Simulation summary

Calculations on tetrakis(dimethylamido)hafnium adsorbed on a full inhibitor layer of (3-aminopropyl)triethoxysilane (bound by APTES → SiC9H22NO3* + H*; 1.7 per nm²) on a-Si3N4 with 4.3 NH2/nm² and 4.3 NH/nm² (10 Pa gas pressure, 1.16 nm² cell) with transition-state theory on ωB97M-V//r2SCAN+rVV10 (remark: not checked against measurements; one patch of a glass that a learned potential made; the reference layer relaxed to a lower form; the slab has a lower form; with estimated vibrations) yield a lg θeq for molecular adsorption at 250 °C, with no reactions considered of -10.8.
With transition-state theory on HSE06-D3(BJ)//r2SCAN+rVV10, we obtain for the reaction [C8H17S]* + Hf(NMe2)4 → NMe2* + [C8H17S]Hf(NMe2)3 (Hf(NMe2)4 = tetrakis(dimethylamido)hafnium) at a full inhibitor layer of 1-octanethiol (bound by OctSH + OH* → C8H17S* + H2O; 4.2 per nm²), less one molecule per cell, on amorphous HfO2 surface with an OH density of 6.7 nm⁻² (10 Pa gas pressure, 1.19 nm² cell) (remark: not checked against measurements; from a constrained structure, not a true saddle; one patch of a glass that a learned potential made; the products lie above the transition state; the separated products may be too high; with estimated vibrations) a log10(net TOF / s⁻¹) at 150 °C, without competing reactions of -10.4, a log10(net TOF / s⁻¹) at 250 °C, without competing reactions of -9.9 and a log10(net TOF / s⁻¹) at 350 °C, without competing reactions of -9.5.
Calculations on dimethylbis(methylcyclopentadienyl)hafnium adsorbed on a full inhibitor layer of acetylacetone (enol) (bound by Hacac → C5H7O2* + ½ H2; 2.7 per nm²) on W(110) (clean surface) (1.48 nm² surface unit cell) with transition-state theory on optB88-vdW//r2SCAN+rVV10 (remark: not checked against measurements; with estimated vibrations) yield an activation energy of non-dissociative desorption at 250 °C (Arrhenius) of 0.73 eV, a 150 °C rate constant for desorption as the intact molecule, as log10(k/s⁻¹) of 9.6, a 250 °C rate constant for desorption as the intact molecule, as log10(k/s⁻¹) of 11.3 and a 350 °C rate constant for desorption as the intact molecule, as log10(k/s⁻¹) of 12.4.
With rev-vdW-DF2//r2SCAN+rVV10, we obtain for bis(ethylcyclopentadienyl)ruthenium adsorbed on a full inhibitor layer of benzenethiol (bound by PhSH → C6H5S* + ½ H2; 1.9 per nm²) on Ru(0001) (clean surface) (1.57 nm² surface unit cell) (remark: not checked against measurements) a molecular adsorption energy (negative if bound) of -0.69 eV.
With rev-vdW-DF2//r2SCAN+rVV10, we obtain for the reaction [C6H5O3P]H* + MoO2Cl2 → [C6H5O3P]MoO2Cl* + HCl at a full inhibitor layer of phenylphosphonic acid (bound by PhPO3H2 + OH* → PC6H6O3* + H2O; 3.4 per nm²), less one molecule per cell, on amorphous SiO2 surface with an OH density of 4.1 nm⁻² (1.45 nm² surface unit cell) (remark: not checked against measurements; one patch of a glass that a learned potential made; the slab has a lower form) an ETS − E(separated reactants) of -0.23 eV and a ΔE‡ (from the adsorbed state) of 0.94 eV.
With transition-state theory on r2SCAN+rVV10, we obtain for the reaction O-H* + HfCl4 → O-HfCl3* + HCl at a full inhibitor layer of trimethoxy(propyl)silane (bound by Si(nPr)(OMe)3 + H* → SiC5H13O2* + CH4O; 2.0 per nm²), less one molecule per cell, on amorphous WO3 with 4.1 × 10¹⁴ OH/cm² (model of W native oxide) (10 Pa gas pressure, 1.46 nm² cell) (remark: not checked against measurements; an unconfirmed saddle; one patch of a glass that a learned potential made; other bonds change too; with estimated vibrations) a log10(net TOF / s⁻¹) at 150 °C, without competing reactions of -2.7, a log10(net TOF / s⁻¹) at 250 °C, without competing reactions of 0.3 and a log10(net TOF / s⁻¹) at 350 °C, without competing reactions of 1.5.
With r2SCAN+rVV10, we obtain for HfCl4 adsorbed on a full inhibitor layer of aniline (bound by aniline → C6H6N* + ½ H2; 3.7 per nm²), less one molecule per cell, on Cu(110) (clean surface) (1.08 nm² surface unit cell) a nearest-neighbor distance from the molecule's Cl to surface Cu of 2.28 Å, a d_min(Hf_molecule–N_inhibitor) of 2.17 Å, a vertical position of the precursor's Hf atom relative to the topmost non-hydrogen atom of the unperturbed layer, positive above of -2.9 Å and a net Bader charge on the adsorbed molecule of -0.14 e.
Calculations on the reaction O-H* + Hf(NEtMe)4 → O-Hf(NEtMe)3* + HNEtMe (Hf(NEtMe)4 = tetrakis(ethylmethylamido)hafnium) on (0001)-oriented 4H-SiC whose topmost Si atoms each carry one OH (1.80 nm² surface unit cell) with ωB97M-V//r2SCAN+rVV10 (remark: not checked against measurements; on the hexagonally stacked one of this polytype's two terraces) yield an E(separated products) − E(separated reactants) of -1.57 eV and a ΔE, separated reactants → separated products, annealed surface of -2.06 eV.
With RPBE//r2SCAN+rVV10, we obtain for the reaction SiMe2(C2H4CF3)(NMe2) → C7H15F3NSi* + H* (by C-H scission, with the H going to the surface's N; SiMe2(C2H4CF3)(NMe2) = (dimethylamino)dimethyl(3,3,3-trifluoropropyl)silane) on clean TiN(100) (1.16 nm² surface unit cell) (remark: r2SCAN+rVV10 missed its lab check on barriers; crowded by its periodic images) a ΔE‡ (from the adsorbed state) of 1.53 eV and an ETS − E(separated reactants) of 2.42 eV.
With transition-state theory on optB88-vdW//r2SCAN+rVV10, we obtain for the reaction C4H9S* → C4H9* + S* at a full inhibitor layer of butanethiol (bound by BuSH → C4H9S* + ½ H2; 7.0 per nm²) on Rh(111) (clean surface) (0.99 nm² surface unit cell) (remark: r2SCAN+rVV10 missed its lab check on layers' densities and losses; a lower path may exist; its electronic state is in doubt; r2SCAN+rVV10's magnetism here may be an artefact; the loss may only thin the layer; the product can fall back, so it assumes a further step that takes 1 s; the products may lie far above their lowest places; with estimated vibrations) a log10(net TOF / s⁻¹) at 150 °C, without competing reactions of -15.4, a log10(net TOF / s⁻¹) at 250 °C, without competing reactions of -12.6, a log10(net TOF / s⁻¹) at 350 °C, without competing reactions of -10.7 and a log10(net TOF / s⁻¹) at 450 °C, without competing reactions of -9.3.
With transition-state theory on rev-vdW-DF2//r2SCAN+rVV10, we obtain for H2 adsorbed on disordered RuO2 layer on Ru(0001), with 3.8 OH per nm² (a model of ruthenium's native oxide), carrying the product of O-H* + Mo(NMe2)4 → O-Mo(NMe2)3* + HNMe2 (10 Pa gas pressure, 1.57 nm² cell) (remark: not checked against measurements; its electronic state is in doubt; one patch of a glass that a learned potential made; the precursor's own reaction is doubtful) a lg θeq for molecular adsorption at 250 °C, with no reactions considered of -5.9.
Calculations on the reaction Ru(C6H6)(chd) → Ru(C6H6)* + chd (Ru(C6H6)(chd) = (benzene)(1,3-cyclohexadiene)ruthenium) on amorphous TiO2 surface with an OH density of 4.1 nm⁻² (10 Pa gas pressure, 1.46 nm² cell) with transition-state theory on rev-vdW-DF2//r2SCAN+rVV10 (remark: this method missed its lab check on sticking probabilities; a higher saddle may lie on the way; a lower path may exist; an upper limit; its electronic state is in doubt; one patch of a glass that a learned potential made) yield a log10(k/s⁻¹) from the adsorbed state at 250 °C of 1.9.
With r2SCAN+rVV10, we obtain for MoO2Cl2 adsorbed on a full inhibitor layer of butanethiol (bound by BuSH → C4H9S* + ½ H2; 5.7 per nm²), less one molecule per cell, on bare Ir(111) (1.59 nm² cell) (remark: not checked against measurements; the adsorbed precursor is ionized, so this holds only at about one per cell) a molecular adsorption energy (negative if bound) of -1.10 eV.
With transition-state theory on rev-vdW-DF2//r2SCAN+rVV10, we obtain for the reaction Hf(OtBu)4 → Hf(OtBu)3* + OtBu* (Hf(OtBu)4 = tetrakis(tert-butoxo)hafnium) on bare NiAl(110) (0.92 nm² cell, gas at 10 Pa) (remark: this method missed its lab check on sticking probabilities; crowded by its periodic images; the product can fall back, so it assumes a further step that takes 1 s; the saddle may be that of another motion; with estimated vibrations) a log10(net TOF / s⁻¹) at 150 °C, without competing reactions of -15.6, a log10(net TOF / s⁻¹) at 250 °C, without competing reactions of -16.6, a log10(net TOF / s⁻¹) at 350 °C, without competing reactions of -17.3 and a log10(net TOF / s⁻¹) at 450 °C, without competing reactions of -17.7.
Calculations on the reaction O-H* + HfCl4 → O-HfCl3* + HCl at a full inhibitor layer of aniline (bound by aniline + OH* → C6H6N* + H2O; 3.3 per nm²), less one molecule per cell, on hydroxylated hexagonal La2O3(0001), with 10.0 OH per nm² (1.20 nm² cell, gas at 10 Pa) with transition-state theory on r2SCAN+rVV10 (remark: not checked against measurements; from a constrained structure, not a true saddle; the slab has a lower form; the surface has many forms, and lower ones may exist; the true top may be higher; with estimated vibrations) yield a log10(net TOF / s⁻¹) at 150 °C, without competing reactions of 4.2, a log10(net TOF / s⁻¹) at 250 °C, without competing reactions of 4.1 and a log10(net TOF / s⁻¹) at 350 °C, without competing reactions of 4.1.
Calculations on the reaction Ru(tmm)(CO)3 → Ru(tmm)(CO)2* + CO* (Ru(tmm)(CO)3 = tricarbonyl(trimethylenemethane)ruthenium) at a full inhibitor layer of (dimethylamino)trimethylsilane (bound by SiMe3(NMe2) → SiC5H14N* + H*; 2.7 per nm²), less one molecule per cell, on bare CoSi2(111), ending in a Si-Co-Si trilayer (1.10 nm² cell) with r2SCAN+rVV10 yield a Bader atomic charge of the Co atom taking part in the reaction, at the transition state of -0.99 e, a Bader atomic charge of the Ru atom taking part in the reaction, at the transition state of 0.46 e and a Bader atomic charge of the C atom taking part in the reaction, at the transition state of 0.39 e.
With transition-state theory on optB88-vdW//r2SCAN+rVV10, we obtain for (cyclopentadienyl)tris(dimethylamido)hafnium adsorbed on 2×1-reconstructed Si(100) with both atoms of each dimer terminated by one Cl apiece (1.18 nm² surface unit cell) (remark: not checked against measurements; an electron probably moves on adsorption) a 150 °C rate constant for desorption as the intact molecule, as log10(k/s⁻¹) of 10.3, a 250 °C rate constant for desorption as the intact molecule, as log10(k/s⁻¹) of 11.9 and a 350 °C rate constant for desorption as the intact molecule, as log10(k/s⁻¹) of 13.0.
Calculations on the reaction Ru(acac)2(CO)2 → RuC12H14O6* (in which the surface's O-H bond parts; Ru(acac)2(CO)2 = bis(acetylacetonato)dicarbonylruthenium) on OH-covered wurtzite CoO(0001) (5.7 bridging OH/nm²) as a model for the native oxide on Co (1.40 nm² surface unit cell) with r2SCAN+rVV10 yield a final-state (FS) bond length of the new C–O bond of 1.28 Å.
With transition-state theory on rev-vdW-DF2//r2SCAN+rVV10, we obtain for the reaction AlCl3 → AlCl* + Cl* + Cl* on Mo(110) (clean surface) (10 Pa gas pressure, 1.12 nm² cell) (remark: this method missed its lab check on sticking probabilities; an upper limit; no saddle was found) a log10(net TOF / s⁻¹) at 150 °C, without competing reactions of 4.3, a log10(net TOF / s⁻¹) at 250 °C, without competing reactions of 4.3, a log10(net TOF / s⁻¹) at 350 °C, without competing reactions of 4.3 and a log10(net TOF / s⁻¹) at 450 °C, without competing reactions of 4.2.
Calculations on the reaction MoO2Cl2 → MoOCl2* + O* at a full inhibitor layer of butanethiol (bound by BuSH → C4H9S* + H*; 4.4 per nm²), less one molecule per cell, on pristine NiSi(010) in the Pnma setting, where b is the smallest lattice parameter (10 Pa gas pressure, 1.13 nm² cell) with transition-state theory on optB88-vdW//r2SCAN+rVV10 (remark: not checked against measurements; from a constrained structure, not a true saddle; the rate leaves out the wait in a deeper state, so may be far too fast; the reference layer relaxed to a lower form; the slab has a lower form; the top may be a constrained point on the way into the layer; with estimated vibrations) yield a log10(k/s⁻¹) from the adsorbed state at 400 °C of 9.1.
With r2SCAN+rVV10, we obtain for B2H6 adsorbed on hydrogen-passivated Si0.5Ge0.5(100)-(2×1) surface with a single H on every dimer atom (1.22 nm² surface unit cell) (remark: one random arrangement of the alloy) a change in the cell's dipole moment on adsorption (positive if its positive end points outward) of 0.00 e Å, a zero-point vibrational energy correction to E_ads of 0.02 eV and an adsorption entropy ΔS_ads at 250 °C and 1 bar, harmonic approximation of -112 J/(mol K).
Calculations on the reaction Ru(EtCp)(dmpd) → Ru(EtCp)* + dmpd* (Ru(EtCp)(dmpd) = (2,4-dimethylpentadienyl)(ethylcyclopentadienyl)ruthenium) on Co(0001) (clean surface) (10 Pa gas pressure, 0.84 nm² cell) with transition-state theory on rev-vdW-DF2//r2SCAN+rVV10 (remark: this method missed its lab check on sticking probabilities; a lower, reacted state exists; crowded by its periodic images; the product can fall back, so it assumes a further step that takes 1 s; with estimated vibrations) yield a log10(net TOF / s⁻¹) at 150 °C, without competing reactions of 3.8, a log10(net TOF / s⁻¹) at 250 °C, without competing reactions of 2.9, a log10(net TOF / s⁻¹) at 350 °C, without competing reactions of 1.9 and a log10(net TOF / s⁻¹) at 450 °C, without competing reactions of -0.2.
Calculations on the reaction Ru(EtCp)* + H2 → RuH* + EtCpH on amorphous Ta2O5 with 4.7 OH per nm² after the reaction O-H* + Ru(EtCp)(dmpd) → O-Ru(EtCp)* + Hdmpd (1.27 nm² surface unit cell) with optB88-vdW//r2SCAN+rVV10 (remark: not checked against measurements; a bond of the adsorbed molecule is much longer than in the gas; from a constrained structure, not a true saddle; one patch of a glass that a learned potential made; the precursor's own reaction is doubtful; the slab has a lower form) yield a ΔE‡ (from the adsorbed state) of 0.79 eV.
Calculations on the reaction O-H* + MoO2Cl2 → O-MoO2Cl* + HCl at a full inhibitor layer of ethanol (bound by EtOH + OH* → C2H5O* + H2O; 3.4 per nm²), less one molecule per cell, on amorphous MoO3 with 4.1 OH/nm² (model of the native oxide on Mo) (1.46 nm² surface unit cell) with ωB97M-V//r2SCAN+rVV10 (remark: not checked against measurements; from a constrained structure, not a true saddle; one patch of a glass that a learned potential made) yield an ETS − E(separated reactants) of 0.21 eV, a ΔE‡ (from the adsorbed state) of 0.93 eV and a ΔE‡ shift of the TS level by the inhibitor (inhibited − uninhibited, best site on each) of -0.11 eV.